First-principles data

We ran ωB97M-V/C-PCM//B3LYP-D4 on Al–Sb bond cleavage in Al(OH)2(H2O)-SbH2 (a cluster model of AlSb) by HF in aqueous solution (microsolvated by 3 extra waters, 1 mol/L etchant, metal binds the entering ligand first) (remark: this method missed its lab check; includes the metal's uptake of water; the metal may hold too few waters) and found that its Gibbs energy of the second intermediate relative to the separated reactants (with the bond broken and a new group other than water on the metal, 25 °C) is -64.0 kJ/mol and its G_rel of the 3rd TS (H transfer, T = 25 °C, zero at separated reactants) is -40.1 kJ/mol.